With r2SCAN+D3(BJ)-ATM, we obtain for TaNbWSe<sub>6</sub> (#8) (remark: doubtful: the average over energy may be far from the value at the Fermi level itself, and can even change the other way) a D(E) averaged from about 0.4 eV below to about 0.4 eV above E<sub>F</sub> of 0.332 states/eV per atom.

Calculations on a sheet of In2SeS (P-3m1) (3 layers) with HSE06 hybrid DFT (remark: doubtful) yield an ionization potential (IP) of 6.33 eV.

With r2SCAN meta-GGA, we obtain for the point defect V<sub>Li</sub><sup>×</sup> (next to 4 In and 4 Li) in Li<sub>2</sub>AgIn (#216) (calculated in a cell of 32 atoms) an average nearest-neighbor outward relaxation at the defect site of -0.122 angstrom and a largest atomic shift in the host crystal of 0.157 angstrom.

With r2SCAN+rVV10, we obtain for the (100) face of Fe<sub>2</sub>PtPd (#139) (5.7 Å thick layer) a D(E) averaged from about 0.2 eV below to about 0.2 eV above E<sub>F</sub> of 0.780 states/eV per atom, a spin polarisation near the Fermi level of -61.62 % and a highest spin moment of any atom of 3.338 μB.

Calculations on Ni<sub>2</sub>ZnO<sub>4</sub> (#88) with HSE06 hybrid DFT yield a highest spin moment of any atom of 0.885 μB.

With DFT-LDA, we obtain for Hg<sub>2</sub>Zn<sub>3</sub>S<sub>4</sub>Se (#44) a shear sound speed (polycrystalline) of 2.024 km/s and a Debye temperature from elastic wave velocities of 243.4 K.

Calculations on In<sub>8</sub>Al<sub>4</sub>P<sub>10</sub>SbAs (#8) with PET-OMat-S+D3(BJ) (machine-learned potential) yield a Hill-averaged shear modulus G<sub>H</sub> of 33.18 GPa, a Hill Young's modulus E<sub>H</sub> of 85.48 GPa, an ω<sub>max</sub>(Γ) of the simulation cell of 429.6 1/cm and an E<sub>mix</sub> (ref. In<sub>4</sub>Al<sub>2</sub>P<sub>5</sub>As and In<sub>4</sub>Al<sub>2</sub>P<sub>5</sub>Sb, both Pm) of 1.434 meV atom⁻¹.

With r2SCAN meta-GGA, we obtain for CsAsF<sub>6</sub> (#148) a calculated direct band gap of 6.623 eV.

With AM05, we obtain for ZrWC<sub>2</sub> (#187) a D(E) averaged from about 0.2 eV below to about 0.2 eV above E<sub>F</sub> of 0.639 states/eV per atom and a mean Fermi speed of 3.141 10⁵ m/s.

With SevenNet-l3i5 (machine-learned potential), we obtain for Hf2SiGeO8 (Immm) a bulk modulus K of 225 GPa.

Calculations on Zr<sub>2</sub>Br<sub>5</sub>Cl<sub>3</sub> (#1) with PET-MAD-S 1.6+D3(BJ) (machine-learned potential) yield an E<sub>form</sub> of -1.95 eV/atom.

Calculations on Cd<sub>2</sub>SSe (#156) with HSE06@PBE yield a calculated direct band gap of 1.599 eV.